First-principles data

| crystal | space group | system | functional | remark | result |
|---|---|---|---|---|---|
| amorphous InGaZnO4 cooled from the melt at 270 K/ps | - | O atom (bonded to 2 In and 1 Ga at 1.87 to 2.24 Å), defect-free, melt-quenched sample 2 | HSE06 on r2SCAN geometries | such values missed their lab check; a learned potential made the glass | quadrupole coupling C_Q of ¹⁷O 4.46 MHz |
| ZnCl2 (bulk) | Pna21 | etch reaction ZnCl2(s) + HNMe2(g) → ZnCl(NMe2)(g) + HCl(g) | r2SCAN+rVV10 | - | overall reaction energy per atom removed 2.88 eV |
| 2H-MoS2 (P63/mmc) with As on 1% of the S sites (3.7×10²⁰ cm⁻³) | - | bulk layered crystal, periodic array of neutral dopants, at the undoped r2SCAN+rVV10 lattice, no spin-orbit coupling | TASK on r2SCAN+rVV10 geometries | the same calculation in HSE06 missed its lab check | optical effective mass along c (undoped host with as many holes in rigid bands) 0.874 m_e; optical effective mass perpendicular to c (undoped host with as many holes in rigid bands) 0.703 m_e |
| gas-phase reaction RuOF3 → RuF3 + O | - | - | ωB97M(2)//PBE0-D3(BJ) | not checked against measurements | reaction enthalpy at 298 K 424.3 kJ/mol |
| Si2N2O | Cmc21 | B on Si's site next to interstitial H, in its lowest form at each charge | HSEsol | not checked against measurements | transition level above valence band (+1/0) 0.16 eV; pressure coefficient of the transition level's height above the valence band (+1/0) 61 meV/GPa; pressure coefficient of the transition level's depth below the conduction band (+1/0) -2 meV/GPa |
| thermal ALD of PtSi on Si-terminated PtSi(011) (axes b < a < c) from Pt(CH3)3Cp, then SiHCl3, then H2 | - | doses: 10 Pa for 2 s then 100 Pa for 10 s then 100 Pa for 10 s, with 5 s purges | a mean-field microkinetic model on rev-vdW-DF2 (worse than guessing on published processes) | this model missed its lab check; the model has no sink for the precursor's carbon, so any that stays limits growth; saturation is unsure, as dense layers rebuild the surface; self-limited growth, off the film's composition | net Pt growth per cycle (400 °C) 1.2 atoms/nm²; net Si growth per cycle (400 °C) 0.12 atoms/nm² |
| amorphous In-Ga-Zn oxide (In:Ga:Zn = 1:1:4) | - | Zn atom (neighbours O at 1.93, 1.95 and 2.00 Å; H at 1.76 Å; nearest metal Zn at 3.08 Å; 1.76 Å from the defect) at an O vacancy holding one H (charge +1; as H on metal; the missing O was bonded to 1 In and 3 Zn; nearest metals Zn at 1.9 Å, Zn at 1.9 Å, Zn at 1.9 Å, In at 2.4 Å and Zn at 3.4 Å) | r²SCAN | such values missed their lab check; a learned potential made the glass | quadrupole coupling C_Q of ⁶⁷Zn 19.4 MHz; field-gradient asymmetry η 0.63 |
| isolated neutral Si–Bi diatomic system | - | lowest-energy state found, separate α and β spatial orbitals | scalar-relativistic r2SCAN | - | expectation value of S² (0.25 Å apart) 3.75; expectation value of S² (0.3 Å apart) 3.75; expectation value of S² (0.35 Å apart) 3.76; expectation value of S² (0.4 Å apart) 3.76; expectation value of S² (0.45 Å apart) 3.75; expectation value of S² (0.5 Å apart) 3.76 |
| twin boundary on (210) in the C54 phase of TiSi2 | - | axis convention a < b < c (shortest to longest) | RPBE | not checked against measurements | grain boundary energy 1.551 J/m² |
| Au2Ga | Cmc21 | r2SCAN-optimized geometry with lattice parameters a < c < b | HSE06 + Boltzmann transport with a constant relaxation time | the same calculation in r2SCAN missed its lab check on Hall coefficients for a constant mean free path | ordinary weak-field Hall coefficient at 295 K (negative if electron-like) (field along a) -6.26 ×10⁻¹⁰ m³/C; ordinary weak-field Hall coefficient at 295 K (negative if electron-like) (field along b) 1.60 ×10⁻¹⁰ m³/C; ordinary weak-field Hall coefficient at 295 K (negative if electron-like) (field along c) 5.22 ×10⁻¹⁰ m³/C; ordinary weak-field Hall coefficient at 295 K (negative if electron-like) (averaged over directions) 0.190 ×10⁻¹⁰ m³/C |
| one Ni atom adsorbed on Si(111) with each topmost Si atom capped by a single H | - | - | HSE06+D3(BJ)//r2SCAN+rVV10 | the same calculation in r2SCAN+rVV10 missed its lab check on metal adatoms; the adatom is metastable, as it's lower once it enters or rearranges the surface; it lies within the top layers, so is no ordinary adatom | adsorption energy from the free atom (negative if bound) -3.102 eV |
| gas-phase dissociation CH3CF=CH2⁺ → CH3CFCH + H⁺ | - | parent molecule: 2-fluoropropene | ωB97M-V//ωB97X-D3(BJ) | not checked against measurements | dissociation energy at 0 K 8.97 eV |
| 4H-SiC | - | point defect Os_Si, at the k site of the Si sublattice, magnetization 1 μB (charge state +1) and 0 μB (charge state 0), metastable geometry in charge state 0 | HISS | such values missed their lab check | emission width at 0 K (electron capture at charge +1) 0.36 eV; emission width at 0 K (hole capture at charge 0) 0.36 eV |
| breakup of surface-bound RhCl(PF3) into adsorbed RhCl and PF3 fragments on the (111) face of rhodium already carrying 4.0 CO per square nanometer | - | simulation cell of 1.01 nm² in the surface plane | harmonic transition-state theory on RPBE//rev-vdW-DF2 | - | log10 of the forward rate constant in s⁻¹ (200 °C) 4.6; log10 of the forward rate constant in s⁻¹ (300 °C) 6.0; log10 of the forward rate constant in s⁻¹ (400 °C) 6.9; log10 of the backward rate constant in s⁻¹ (300 °C, per site at unit coverages) 5.0 |
| pristine molybdenum (110) substrate | - | Ti atom (bonded to 4 N, and to Mo of the surface) of intact adsorbed Ti(NMe2)4, adsorbed at a surface density of 0.89 × 10¹⁴ per cm² | RPBE ΔSCF on r2SCAN+rVV10 geometries | its lab check passed, but had no case like this; its calibration, in a metal, may not carry over; less sure for a transition metal in a compound | core-level Ti 2p3/2 binding energy (from the Fermi level, calibrated to one measured line) 454.76 eV |
| bare Ru(0001) | - | full inhibitor layer of iodoethane (bound by EtI → C2H4* + I* + ½ H2), 1.57 nm² cell, 2.5 molecules per nm² | rev-vdW-DF2//r2SCAN+rVV10 | r2SCAN+rVV10 missed its lab check on layers' densities and losses; the first product reacted further | mean reaction energy per molecule -2.74 eV; reaction energy of putting back the most weakly held molecule -2.71 eV |
| H-terminated Si(001)-(2×1) except at the reaction site | - | reaction Si2H6(g) → SiH3* + SiH3* (dissociative adsorption) at the two atoms of one dimer (bare Ge and bare Ge), 2.36 nm² slab cell | r2SCAN+rVV10 | this method missed its lab check on barriers | activation barrier (from the adsorbed state) 0.82 eV; transition-state energy (relative to the separated reactants) 0.39 eV; reverse barrier 2.64 eV; overall barrier (largest rise from any state to a later one) 0.82 eV |
| initially bare Ge(100), with buckled dimers (p(2×2)), after adsorbing 0.8 HCl per nm² | - | 1.28 nm² cell | r2SCAN+rVV10 | this method missed its lab check on level shifts | highest occupied level of the slab (relative to vacuum) -5.28 eV; lowest unoccupied level of the slab (relative to vacuum) -4.78 eV |
| zinc-blende GaP | - | point defect As_i | r2SCAN with HSE06 band edges | a lower state may be missing | transition level above valence band (0/-1) 1.35 eV; transition level below conduction band (0/-1) 0.91 eV |
| surface-fluorinated (-111)-oriented monoclinic HfO2 (fluorine areal density 18.3 nm⁻²) | - | surface Hf atom (bonded to 5 F and O, and to O of the adsorbate; 0.8 Å below the adsorbate-free surface's top heavy atom) beside intact adsorbed acetylacetone (enol), adsorbed at a surface density of 0.76 × 10¹⁴ per cm² | HSE06 ΔSCF on r2SCAN+rVV10 geometries | its lab check passed, but had no case like this; the surface is metastable, as it has a lower form; its calibration, in a metal, may not carry over; a bond of the surface opens; less sure for a transition metal in a compound | core-level Hf 4f7/2 binding energy (from the vacuum level of the adsorbate-free surface, calibrated to one measured line) 25.83 eV |
| amorphous Ga-Zn oxide (Ga:Zn = 1:1) | - | O atom (neighbours Ga at 1.88 Å (which has 3 O), Ga at 1.92 Å (5 O), Zn at 1.99 Å (4 O); 1.79 Å from the defect) at an O vacancy holding one H (charge -1; as H on metal; the missing O was bonded to 2 Ga and 2 Zn; nearest metals Ga at 1.3 Å, Zn at 1.8 Å, Zn at 2.1 Å, Zn at 3.2 Å and Zn at 3.4 Å) | r²SCAN | not checked against measurements; a learned potential made the glass; metals trap two of the electrons, and in HSE06 such forms are almost never as stable as charge +1; without the cell's charged background, about 0.2 eV higher per unit of positive charge; with the core hole its sign may differ | initial-state O 1s binding-energy shift (relative to its element's mean in the defect-free film) -0.97 eV; initial-state O 1s binding-energy shift (relative to the same atom without the defect) -0.85 eV |
| gas-phase EI fragmentation pathway Ge(NH2)2 + e⁻ → [Ge(NH2)]⁺ + NH2 + 2e⁻ | - | - | r2SCAN-D4//ωB97X-D3(BJ) | not checked against measurements | thermochemical threshold energy at 0 K 10.42 eV |
| gaseous InHCl2 | - | name: dichlorohydridoindium | B2GP-PLYP-D3(BJ)//ωB97X-D3(BJ) | not checked against measurements | vertical ionization energy 11.36 eV; adiabatic ionization energy 10.50 eV; vertical electron affinity 0.40 eV; adiabatic electron affinity 1.70 eV; anion vertical detachment energy 2.75 eV |
| Zr5Sb3P | P63/mcm | structure optimized with r2SCAN | r2SCAN with spin–orbit coupling | - | mean Fermi velocity 3.31 ×10⁵ m/s |